According to HSE, the (0001) surface of HfPd3 (space group R-3m) (18.3 Å film) (remark: doubtful: it includes the strain energy of another functional's geometry) has a γ$_{surf}$ of 1.56 J/m^2.
At the AM05 level, scheelite-type rubidium perrhenate(001) surface (6.5 Å thick) shows a γ$_{surf}$ of 0.12 J/m^2.
At the GGA-PBEsol level, the (010) surface of barium monosilicide (BaSi) (space group No. 62) (4.1 Å thick) shows a γ$_{surf}$ of 0.61 J/m^2.
At the HISS level, BaPd$_{2}$SnSb(100) surface (space group No. 129) (9.3 Å thick) (remark: doubtful: it includes the strain energy of another functional's geometry) shows a γ$_{surf}$ of 0.78 J/m^2.
At the r²SCAN level, SrZn$_{2}$P$_{2}$(11$\bar{2}$0) surface (space group No. 164) (6.1 Å thick) shows a γ$_{surf}$ of 0.78 J/m^2.
According to r²SCAN, La$_{5}$YAs$_{6}$(010) surface (space group No. 12) (6.4 Å thick) has a γ$_{surf}$ of 1.29 J/m^2.
According to GGA-PBEsol, Y$_{4}$PdZn$_{2}$Al(10$\bar{1}$0) surface (space group No. 166) (7.2 Å thick) has a γ$_{surf}$ of 1.34 J/m^2.
At the GGA-PBEsol level, the (001) surface of LaAlGe2 (space group Cmcm) (9.4 Å film) shows a γ$_{surf}$ of 0.59 J/m^2.